Simulation summary

At the r²SCAN+SOC level, BaCuSn (Imm2) shows a density of electronic states g(E) within roughly 0.2 eV on either side of the Fermi level of 0.290 states/eV per atom.
According to GGA-PBEsol, AuBiOTe (Cmme) has a density of electronic states g(E) within roughly 0.2 eV on either side of the Fermi level of 0.025 states/eV per atom.
According to LDA, ZrTe2 (R-3m) has a density of electronic states g(E) within roughly 0.2 eV on either side of the Fermi level of 0.351 states/eV per atom and a ⟨vF⟩ of 5.630 10⁵ m/s.
At the r²SCAN level, Ba2IrZnN (P4/mmm) (-1% uniaxial strain along [110]) shows a density of electronic states g(E) within roughly 0.2 eV on either side of the Fermi level of 0.435 states/eV per atom, a strain energy per atom of 0.279 meV per atom and a tension-positive uniaxial stress of -0.358 GPa.
According to HSE, MoFeCoPb (F-43m) has a density of electronic states g(E) within roughly 0.2 eV on either side of the Fermi level of 0.642 states/eV per atom, an electron spin polarization in an energy window around EF of -25.30 % and a maximum atom-resolved spin moment of 2.835 Bohr magnetons.
According to vdW-DF2, 1T-TiTe2 (P-3m1) has a density of electronic states g(E) within roughly 0.2 eV on either side of the Fermi level of 0.570 states/eV per atom and a ⟨vF⟩ of 2.690 10⁵ m/s.
According to r²SCAN, Ni2CuIn (P4/mmm) (on the lattice of Pd2CuIn) has a density of electronic states g(E) within roughly 0.2 eV on either side of the Fermi level of 0.439 states/eV per atom, a ⟨vF⟩ of 3.841 10⁵ m/s and a maximum atom-resolved spin moment of 0.000 Bohr magnetons.
According to r²SCAN, In4Sn (C2/m) (+1.5% biaxial (001) strain at constant perpendicular cell length) has a density of electronic states g(E) within roughly 0.2 eV on either side of the Fermi level of 0.435 states/eV per atom, a strain energy per atom of 3.629 meV per atom and a mean in-plane normal stress in the tension-positive convention of 1.389 GPa.
According to HSE03+SOC, PtAsS (Pmn21) has a density of electronic states g(E) within roughly 0.2 eV on either side of the Fermi level of 0.515 states/eV per atom.
At the SCAN level, Ti (P6/mmm) (uniaxially strained by -0.75% along [0001]) shows a density of electronic states g(E) within roughly 0.2 eV on either side of the Fermi level of 0.851 states/eV per atom, a ⟨vF⟩ of 2.239 10⁵ m/s, a strain energy per atom of 1.039 meV per atom and a tension-positive uniaxial stress of -1.898 GPa.
At the r²SCAN level, TaAg2Cu3 (P4mm) (at 8 GPa) shows a density of electronic states g(E) within roughly 0.2 eV on either side of the Fermi level of 0.477 states/eV per atom.
At the r²SCAN level, LaPdGaSn (R3m) shows a density of electronic states g(E) within roughly 0.2 eV on either side of the Fermi level of 0.433 states/eV per atom, a ⟨vF⟩ of 5.792 10⁵ m/s, a free-carrier plasma energy averaged over all directions of 4.203 eV, an intraband plasma frequency ωp (E ∥ ab) of 4.517 eV, a ħω_p,c of 3.490 eV and a directionally averaged resistivity–mean free path product of 17.06 10⁻¹⁶ Ω m².